First-principles data

Task: estimate the CCSD(T)//ωB97X-D3(BJ) result for the gas-phase dissociative electron attachment e⁻ + nPrCOOH → CH3CH2CH2CO⁻ + OH (parent molecule: butyric acid) (remark: not checked against measurements).
Answer: 0 K thermochemical threshold energy 4.19 eV

Task: estimate the B2GP-PLYP-D3(BJ)//ωB97X-D3(BJ) result for the gas-phase dissociative electron attachment e⁻ + BH(NEtMe) → BH⁻ + NEtMe (remark: not checked against measurements).
Answer: 0 K thermochemical threshold energy 4.56 eV

Q: What does B2GP-PLYP-D3(BJ)//ωB97X-D3(BJ) give for dissociative ionization of gaseous Pd(PF3)3 by electron impact to give Pd(PF3)2 + PF3⁺ + 2 e⁻ (remark: not checked against measurements)?
A: The 0 K thermochemical threshold energy is 12.36 eV.

Task: estimate the r2SCAN-D4//ωB97X-D3(BJ) result for the gas-phase EI fragmentation pathway FeOBr + e⁻ → FeBr + O⁺ + 2e⁻ (remark: not checked against measurements; a ground state's spin is unsure).
Answer: 0 K thermochemical threshold energy 18.80 eV

Task: estimate the PBE0-D3(BJ)//ωB97X-D3(BJ) result for the gas-phase dissociative ionization e⁻ + MoCp(CO)(NO) → MoCp(CO) + NO⁺ + 2 e⁻ (remark: not checked against measurements; a ground state's spin is unsure).
Answer: 0 K thermochemical threshold energy 12.90 eV

Q: What does PBE0-D3(BJ)//ωB97X-D3(BJ) give for the process e⁻ + GaH(OH)2 → GaH(OH)⁻ + OH (DEA, gas phase) (remark: not checked against measurements)?
A: The 0 K thermochemical threshold energy is 2.97 eV.

Task: estimate the PBE0-D3(BJ)//ωB97X-D3(BJ) result for dissociative electron ionisation of an isolated MoCl5(AsH3) molecule into MoCl5⁺, neutral AsH3 and 2 outgoing electrons (remark: not checked against measurements).
Answer: 0 K thermochemical threshold energy 9.66 eV

Q: What does ωB97M-V//ωB97X-D3(BJ) give for the gas-phase EI fragmentation pathway H2NCH2CH2NH2 + e⁻ → NH2CH2CH2NH + H⁺ + 2e⁻ (parent molecule: ethylenediamine)?
A: The 0 K thermochemical threshold energy is 17.64 eV.

Task: estimate the CCSD(T)//ωB97X-D3(BJ) result for the gas-phase dissociative ionization e⁻ + pyridazine → C4H3N2 (SMILES [c]1ccnnc1) + H⁺ + 2 e⁻.
Answer: 0 K thermochemical threshold energy 18.35 eV

Q: What does B2GP-PLYP-D3(BJ)//ωB97X-D3(BJ) give for the gas-phase dissociative electron attachment e⁻ + nBuNH2 → CH3CH2CH2CH2NH⁻ + H (parent molecule: butylamine) (remark: not checked against measurements)?
A: The 0 K thermochemical threshold energy is 3.54 eV.

Q: What does B2GP-PLYP-D3(BJ)//ωB97X-D3(BJ) give for the gas-phase dissociative electron attachment e⁻ + WOS → WS + O⁻ (remark: not checked against measurements; a ground state's spin is unsure; spin-contaminated)?
A: The 0 K thermochemical threshold energy is 5.84 eV.

Task: estimate the B2GP-PLYP-D3(BJ)//ωB97X-D3(BJ) result for the gas-phase dissociative electron attachment e⁻ + SiMe3(StBu) → SiMe2(StBu)⁻ + CH3 (remark: not checked against measurements).
Answer: 0 K thermochemical threshold energy 2.39 eV

Q: What does PBE0-D3(BJ)//ωB97X-D3(BJ) give for the gas-phase ion-pair formation e⁻ + SiCl2(NHtBu) → SiCl2⁻ + NHtBu⁺ (rearranged) + e⁻ (remark: not checked against measurements)?
A: The 0 K thermochemical threshold energy is 6.28 eV.

Q: What does PBE0-D3(BJ)//ωB97X-D3(BJ) give for the gas-phase dissociative electron attachment e⁻ + SiF3(acac) → SiF3⁻ + acac (acac: acetylacetonato) (remark: not checked against measurements)?
A: The 0 K thermochemical threshold energy is 2.32 eV.

Task: estimate the r2SCAN-D4//ωB97X-D3(BJ) result for dissociative electron attachment to gas-phase TiCl2(NH2)2 yielding Cl⁻ and TiCl(NH2)2 (remark: not checked against measurements).
Answer: 0 K thermochemical threshold energy 0.92 eV

Q: What does ωB97M-V//ωB97X-D3(BJ) give for the gas-phase dissociative ionization e⁻ + HfCpH → HfH⁺ + Cp + 2 e⁻ (remark: not checked against measurements; a ground state's spin is unsure; spin-contaminated; a structure keeps a stray imaginary mode)?
A: The 0 K thermochemical threshold energy is 11.31 eV.

Task: estimate the r2SCAN-D4//ωB97X-D3(BJ) result for the gas-phase ion-pair formation e⁻ + Si(iPr)F2 → Si(iPr)F⁺ + F⁻ + e⁻ (remark: not checked against measurements).
Answer: 0 K thermochemical threshold energy 10.18 eV

Q: What does r2SCAN-D4//ωB97X-D3(BJ) give for the gas-phase dissociative ionization e⁻ + SnMe4 → SnMe3⁺ + CH3 + 2 e⁻ (remark: not checked against measurements)?
A: The 0 K thermochemical threshold energy is 9.10 eV.

Task: estimate the ωB97M-V//ωB97X-D3(BJ) result for dissociative electron attachment to gas-phase CH2CHO yielding O⁻ and C2H3 (parent molecule: vinoxy radical) (remark: not checked against measurements).
Answer: 0 K thermochemical threshold energy 4.04 eV

Task: estimate the B2GP-PLYP-D3(BJ)//ωB97X-D3(BJ) result for the gas-phase dissociative electron attachment e⁻ + IrMeF2 → IrF2 + CH3⁻ (remark: not checked against measurements).
Answer: 0 K thermochemical threshold energy 2.58 eV

Q: What does B2GP-PLYP-D3(BJ)//ωB97X-D3(BJ) give for the gas-phase dissociative electron attachment e⁻ + GeH2(iPr) → GeH2⁻ + iPr (remark: not checked against measurements)?
A: The 0 K thermochemical threshold energy is 0.88 eV.

Q: What does r2SCAN-D4//ωB97X-D3(BJ) give for the gas-phase dissociative electron attachment e⁻ + Fe(CO)(NO) → Fe(CO)⁻ + NO (remark: not checked against measurements)?
A: The 0 K thermochemical threshold energy is 1.90 eV.

Task: estimate the r2SCAN-D4//ωB97X-D3(BJ) result for the gas-phase dissociative electron attachment e⁻ + Mg(OH)(OMe) → Mg(OH) + OCH3⁻ (remark: not checked against measurements).
Answer: 0 K thermochemical threshold energy 2.38 eV

Q: What does B2GP-PLYP-D3(BJ)//ωB97X-D3(BJ) give for ion-pair production in the gas phase (e + WCl5(SH) → WCl5⁺ + SH⁻ + e) (remark: not checked against measurements)?
A: The 0 K thermochemical threshold energy is 7.89 eV.

Q: What does CCSD(T)//ωB97X-D3(BJ) give for the gas-phase ion-pair formation e⁻ + BMe3(OH2) → BMe2(OH2)⁺ + CH3⁻ + e⁻ (remark: not checked against measurements)?
A: The 0 K thermochemical threshold energy is 8.85 eV.

Q: What does B2GP-PLYP-D3(BJ)//ωB97X-D3(BJ) give for the gas-phase ion-pair formation e⁻ + H2 → H⁺ + H⁻ + e⁻ (parent molecule: hydrogen) (remark: not checked against measurements)?
A: The 0 K thermochemical threshold energy is 17.41 eV.

Q: What does PBE0-D3(BJ)//ωB97X-D3(BJ) give for the gas-phase EI fragmentation pathway WSF3 + e⁻ → WF3 + S⁺ + 2e⁻ (remark: not checked against measurements; a ground state's spin is unsure)?
A: The 0 K thermochemical threshold energy is 15.31 eV.

Task: estimate the B2GP-PLYP-D3(BJ)//ωB97X-D3(BJ) result for the gas-phase DEA channel CF2BrCF2Br + e⁻ → CF2BrCF2⁻ (as loosely bound fragments) + Br (parent molecule: 1,2-dibromotetrafluoroethane) (remark: not checked against measurements).
Answer: 0 K thermochemical threshold energy -0.02 eV

Task: estimate the CCSD(T)//ωB97X-D3(BJ) result for dissociative electron attachment to gas-phase SiFClI yielding Cl⁻ and SiFI (remark: not checked against measurements).
Answer: 0 K thermochemical threshold energy -0.73 eV

Task: estimate the PBE0-D3(BJ)//ωB97X-D3(BJ) result for the gas-phase dissociative ionization e⁻ + BCl3(NHMe2) → BCl2(NHMe2) + Cl⁺ + 2 e⁻ (remark: not checked against measurements).
Answer: 0 K thermochemical threshold energy 17.84 eV

Task: estimate the B2GP-PLYP-D3(BJ)//ωB97X-D3(BJ) result for the gas-phase dissociative ionization e⁻ + SiH2BrI → SiH2Br⁺ + I + 2 e⁻ (remark: not checked against measurements).
Answer: 0 K thermochemical threshold energy 10.83 eV

Q: What does B2GP-PLYP-D3(BJ)//ωB97X-D3(BJ) give for the gas-phase dissociative ionization e⁻ + SiF2(OEt) → SiF(OEt) + F⁺ + 2 e⁻ (remark: not checked against measurements)?
A: The 0 K thermochemical threshold energy is 21.87 eV.